Relaxed structures from a DFT study of one Cs atom on free-standing monolayer 1H-WS2 with two neighbouring S vacancies in the upper face

They can include metastable forms and reference structures, such as a clean host or a free molecule. Learned potentials proposed many of the starting structures, and made any amorphous part.

A slab (CsS52W27, net moment 1 μB), relaxed in r2SCAN+rVV10:
80
Lattice="14.2655 8.2362 0 -14.2655 8.2362 0 0 0 17" pbc="T T F"
S -0.806 1.367 5.842
S 11.896 6.873 5.948
S -11.857 9.608 5.947
S 0.771 15.104 5.857
S -2.394 4.114 6.003
S 0.803 4.119 5.99
S -10.301 6.874 5.998
S 10.286 9.617 6.004
S -0.779 12.357 6.022
S 2.351 12.354 6.017
S -5.556 4.12 6.069
S 3.972 4.11 6.079
S 7.133 4.118 6.1
S -7.135 6.871 6.079
S -3.969 6.869 6.081
S -0.797 6.873 6.059
S 2.382 6.861 6.077
S 5.547 6.859 6.1
S 8.716 6.861 6.072
S -8.717 9.619 6.081
S -5.549 9.616 6.102
S -2.378 9.618 6.085
S 0.788 9.61 6.074
S 3.957 9.606 6.083
S 7.13 9.605 6.081
S 5.549 12.348 6.06
S -3.958 12.359 6.078
W 0.759 2.19 7.436
W 13.497 7.813 7.407
W -2.327 2.218 7.486
W -11.984 7.768 7.462
W 0.776 13.375 7.517
W -7.143 5.036 7.633
W -3.958 5.015 7.618
W -0.796 4.995 7.569
W 2.366 5.006 7.614
W 8.734 5.043 7.647
W -8.748 7.781 7.619
W -2.375 7.777 7.639
W 0.789 7.773 7.633
W 7.145 7.781 7.65
W 10.356 7.795 7.579
W -10.342 10.498 7.618
W -0.783 10.549 7.63
W 2.362 10.545 7.625
W 5.543 10.529 7.64
W 8.735 10.523 7.623
W -2.333 13.318 7.589
W 3.928 13.289 7.578
W 5.542 5.025 7.659
W -5.553 7.776 7.654
W 3.955 7.778 7.653
W -7.141 10.524 7.661
W -3.952 10.538 7.653
S -2.33 4.011 9.115
S 0.744 3.972 9.089
S -10.444 6.885 9.108
S 12.073 6.977 9.108
S -12.074 9.493 9.109
S 10.413 9.599 9.138
S -0.738 12.464 9.144
S 2.317 12.454 9.13
S -5.542 4.113 9.188
S 3.925 4.084 9.196
S 7.141 4.124 9.218
S -3.952 6.84 9.199
S -0.79 6.813 9.172
S 2.358 6.833 9.196
S -7.168 6.863 9.198
S 5.55 6.866 9.215
S 8.78 6.889 9.184
S -8.765 9.594 9.198
S -5.544 9.612 9.217
S -2.359 9.623 9.204
S 0.79 9.62 9.193
S 3.945 9.631 9.202
S 7.149 9.62 9.201
S -3.908 12.4 9.188
S 5.506 12.381 9.175
Cs -0.732 1.403 11.158

A slab (CsS52W27, net moment 1 μB), relaxed in r2SCAN+rVV10:
80
Lattice="14.2655 8.2362 0 -14.2655 8.2362 0 0 0 17" pbc="T T F"
S 0.78 15.117 5.843
S -0.801 1.376 5.855
S 2.393 1.42 5.947
S 11.896 6.888 5.945
S -2.391 4.118 6.015
S 0.801 4.134 5.997
S -10.294 6.894 5.988
S 10.309 9.641 6.019
S -0.793 12.361 6.006
S 2.362 12.367 6.005
S -5.55 4.136 6.072
S 3.97 4.135 6.08
S 7.131 4.14 6.099
S -7.132 6.89 6.076
S -3.967 6.883 6.082
S -0.797 6.89 6.06
S 2.382 6.88 6.078
S 5.55 6.881 6.1
S 8.721 6.887 6.076
S -8.72 9.643 6.078
S -5.551 9.633 6.099
S -2.382 9.631 6.082
S 0.788 9.624 6.07
S 3.961 9.623 6.081
S 7.138 9.625 6.084
S -3.966 12.376 6.072
S 5.553 12.367 6.058
W -11.983 7.814 7.436
W 13.506 7.804 7.405
W -2.299 2.241 7.514
W 0.737 2.227 7.459
W 0.757 13.378 7.49
W 3.921 2.288 7.617
W -3.953 5.032 7.623
W -0.794 5.014 7.577
W 2.363 5.027 7.618
W -7.14 5.055 7.632
W 8.732 5.064 7.646
W -8.746 7.804 7.613
W -2.375 7.794 7.639
W 0.789 7.791 7.633
W 10.364 7.815 7.587
W 5.546 10.549 7.638
W 8.743 10.542 7.629
W -3.955 10.556 7.649
W -0.785 10.563 7.624
W 2.363 10.561 7.619
W -2.339 13.331 7.579
W 3.928 13.308 7.569
W 5.542 5.047 7.659
W -5.552 7.795 7.652
W 3.956 7.798 7.653
W 7.148 7.802 7.652
W -7.143 10.545 7.658
S 2.187 1.288 9.108
S -2.323 4.035 9.129
S 0.74 4.003 9.105
S -10.449 6.914 9.091
S 12.074 6.989 9.109
S 10.423 9.622 9.143
S -0.747 12.48 9.139
S 2.309 12.474 9.116
S -5.539 4.132 9.192
S 3.925 4.106 9.197
S 7.141 4.144 9.217
S -0.791 6.835 9.175
S -7.168 6.884 9.195
S -3.952 6.859 9.201
S 2.358 6.854 9.198
S 5.551 6.887 9.216
S 8.782 6.909 9.186
S -8.766 9.615 9.195
S -5.545 9.631 9.214
S -2.361 9.641 9.201
S 0.79 9.639 9.189
S 7.153 9.64 9.203
S 3.947 9.652 9.199
S -3.912 12.418 9.184
S 5.505 12.403 9.171
Cs 0.843 15.164 11.157

A slab (CsS52W27, net moment 1 μB), relaxed in r2SCAN+rVV10:
80
Lattice="14.2655 8.2362 0 -14.2655 8.2362 0 0 0 17" pbc="T T F"
Cs 13.418 7.752 5.415
S -0.795 1.377 8.24
S 0.793 15.098 8.242
S 2.412 1.392 8.311
S 11.894 6.868 8.336
S -5.547 4.122 8.441
S -2.387 4.108 8.384
S 0.812 4.122 8.363
S 3.98 4.119 8.446
S -10.288 6.879 8.363
S -7.125 6.873 8.446
S -0.79 6.872 8.43
S 2.389 6.866 8.446
S 8.722 6.867 8.445
S -8.708 9.623 8.446
S 0.796 9.609 8.442
S 10.305 9.625 8.386
S -3.956 12.357 8.446
S -0.776 12.351 8.388
S 2.362 12.353 8.385
S 5.556 12.353 8.43
S 7.14 4.123 8.468
S -3.961 6.868 8.451
S 5.555 6.865 8.468
S -5.543 9.615 8.468
S -2.373 9.615 8.453
S 3.966 9.609 8.452
S 7.138 9.61 8.452
W 0.769 2.208 9.821
W -11.966 7.794 9.823
W 13.504 7.8 9.794
W -2.311 2.226 9.882
W -0.787 4.995 9.945
W 3.933 13.294 9.945
W 0.775 13.362 9.885
W 3.931 2.269 9.981
W -7.135 5.039 10.001
W -3.948 5.016 9.991
W 2.372 5.011 9.983
W 5.549 5.03 10.026
W 8.74 5.046 10.016
W -8.739 7.785 9.983
W -5.545 7.777 10.021
W -2.368 7.777 10.009
W 0.796 7.774 10.002
W 3.962 7.782 10.022
W 7.151 7.786 10.02
W 10.359 7.801 9.958
W -7.134 10.527 10.026
W -3.947 10.537 10.02
W -0.778 10.547 9.996
W 2.37 10.546 9.992
W 5.55 10.534 10.008
W 8.743 10.526 9.995
W -2.33 13.31 9.959
S 2.2 1.269 11.478
S -2.32 4.017 11.497
S 0.753 3.98 11.469
S -0.783 6.815 11.543
S -10.439 6.897 11.471
S 12.076 6.974 11.481
S 10.421 9.605 11.515
S 5.512 12.387 11.543
S -0.736 12.46 11.516
S 2.321 12.456 11.498
S -5.534 4.115 11.56
S 3.932 4.087 11.563
S 7.146 4.126 11.585
S -3.945 6.842 11.571
S 2.366 6.837 11.566
S -7.161 6.867 11.566
S 5.555 6.869 11.584
S 8.784 6.892 11.557
S -8.76 9.598 11.563
S -5.539 9.614 11.585
S -2.353 9.623 11.572
S 0.797 9.623 11.561
S 3.953 9.635 11.571
S 7.156 9.624 11.571
S -3.905 12.399 11.558

A slab (CsS52W27, net moment 1 μB), relaxed in r2SCAN+rVV10:
80
Lattice="14.2655 8.2362 0 -14.2655 8.2362 0 0 0 17" pbc="T T F"
Cs 13.377 7.723 5.408
S -0.841 1.4 8.214
S 0.792 15.046 8.214
S 2.357 1.361 8.345
S -2.412 4.151 8.344
S 2.388 12.309 8.345
S -5.56 4.126 8.421
S 0.8 4.114 8.36
S 2.386 6.846 8.44
S -10.302 6.873 8.359
S -7.144 6.881 8.44
S -3.982 6.887 8.435
S -0.8 6.885 8.409
S 8.735 6.866 8.447
S 11.921 6.884 8.351
S -2.39 9.62 8.438
S 0.793 9.595 8.421
S 3.973 9.581 8.436
S 7.136 9.593 8.437
S 10.286 9.623 8.365
S -0.788 12.334 8.366
S 5.562 12.338 8.409
S -3.952 12.369 8.447
S 3.962 4.092 8.462
S 7.133 4.119 8.479
S 5.556 6.842 8.469
S -8.741 9.622 8.462
S -5.562 9.628 8.469
W 0.671 2.222 9.844
W -2.329 2.306 9.843
W -12.005 7.705 9.844
W 13.607 7.857 9.76
W 0.832 13.305 9.844
W -0.805 5.013 9.923
W 10.374 7.82 9.949
W -2.307 13.311 9.95
W 3.939 13.27 9.924
W 3.893 2.248 10
W -7.143 5.037 9.985
W -3.963 5.034 9.971
W 2.355 5 9.988
W 5.537 5.016 10.035
W 8.744 5.049 10.021
W -8.758 7.777 9.988
W -5.561 7.785 10.014
W -2.381 7.785 9.992
W 0.79 7.769 9.986
W 3.961 7.765 10.015
W 7.154 7.777 10.015
W -7.153 10.524 10.035
W -3.953 10.544 10.015
W -0.78 10.536 9.975
W 2.377 10.524 9.971
W 5.551 10.519 9.992
W 8.734 10.53 9.974
S 12.137 7.008 11.434
S 2.116 1.221 11.463
S 0.714 3.999 11.475
S -5.542 4.119 11.542
S -2.335 4.055 11.485
S -0.796 6.826 11.527
S -10.445 6.855 11.476
S 0.795 9.614 11.542
S 10.426 9.639 11.487
S -0.705 12.447 11.487
S 2.344 12.424 11.486
S 5.513 12.371 11.527
S 3.91 4.072 11.573
S 7.144 4.125 11.592
S 2.356 6.833 11.559
S -7.17 6.86 11.559
S -3.958 6.852 11.556
S 5.555 6.862 11.584
S 8.801 6.902 11.553
S -8.784 9.586 11.573
S -5.546 9.617 11.584
S -2.356 9.626 11.559
S 3.955 9.62 11.557
S 7.158 9.62 11.558
S -3.888 12.408 11.553

A slab (CsS52W27, net moment 1 μB), relaxed in r2SCAN+rVV10:
80
Lattice="14.2655 8.2362 0 -14.2655 8.2362 0 0 0 17" pbc="T T F"
Cs -13.358 8.755 5.417
S -0.858 1.388 8.202
S 0.774 15.034 8.203
S -2.416 4.148 8.334
S 0.796 4.11 8.349
S -10.306 6.868 8.348
S 11.927 6.885 8.324
S 2.385 12.304 8.336
S -5.561 4.122 8.412
S 2.385 6.842 8.432
S -7.145 6.878 8.431
S -3.984 6.886 8.426
S -0.802 6.885 8.399
S 8.737 6.864 8.434
S -11.902 9.598 8.357
S -2.39 9.62 8.429
S 0.791 9.593 8.413
S 3.972 9.577 8.427
S 7.137 9.59 8.428
S 10.283 9.622 8.356
S -0.788 12.33 8.358
S 5.563 12.332 8.399
S -3.951 12.368 8.435
S 3.963 4.09 8.456
S 5.557 6.839 8.46
S -8.74 9.62 8.456
S -5.562 9.627 8.46
S -7.132 12.353 8.47
W 13.596 7.849 9.749
W 0.655 2.222 9.836
W -2.331 2.305 9.834
W -12.009 7.687 9.837
W 0.833 13.302 9.837
W -0.808 5.012 9.913
W 10.379 7.815 9.934
W -2.306 13.315 9.935
W 3.939 13.264 9.913
W -7.144 5.034 9.976
W -3.966 5.033 9.961
W 2.353 4.995 9.979
W 5.538 5.015 10.027
W -8.761 7.774 9.979
W -5.562 7.784 10.005
W -2.383 7.784 9.983
W 0.789 7.766 9.977
W 3.961 7.761 10.006
W 7.156 7.774 10.005
W -10.367 10.485 9.998
W -7.152 10.522 10.027
W -3.953 10.544 10.006
W -0.781 10.534 9.968
W 2.377 10.519 9.962
W 5.551 10.514 9.983
W 8.733 10.527 9.967
W -5.52 13.284 10.01
S 12.135 7.005 11.426
S -12.155 9.451 11.45
S 0.708 3.995 11.466
S -5.544 4.117 11.533
S -2.338 4.054 11.476
S -10.448 6.847 11.467
S -0.798 6.824 11.517
S 2.354 6.829 11.55
S -7.172 6.858 11.549
S -3.96 6.85 11.547
S 8.804 6.9 11.54
S 0.795 9.611 11.534
S 3.954 9.615 11.548
S 7.158 9.616 11.55
S 10.427 9.634 11.476
S -3.887 12.409 11.541
S -0.707 12.447 11.477
S 2.345 12.419 11.477
S 5.513 12.367 11.517
S 3.909 4.073 11.568
S 7.146 4.124 11.583
S 5.556 6.859 11.575
S -8.782 9.582 11.567
S -5.545 9.616 11.575
S -2.357 9.624 11.55
